First-principles data

r²SCAN+rVV10 shifted to the HSE06 gap predicts that Rb₂AgSb (space group Cmcm) has a refractive index at 589 nm (along a) of 2.77, a refractive index at 589 nm (along b) of 3.54 and a refractive index at 589 nm (along c) of 3.36.
r²SCAN+U gives TiVF₆ (space group Fm-3m) a mean Bader charge (Ti) of 2.53 e, a mean Bader charge (V) of 1.82 e and a mean Bader charge (F) of -0.73 e.
HSE06 predicts that Na₂Pb₂(CO₃)₃ (space group Amm2) has a calculated band gap of 4.9 eV.
r²SCAN gives Sc₂AuZn₃ (space group Pmm2) a volume of 18 Å³ per atom.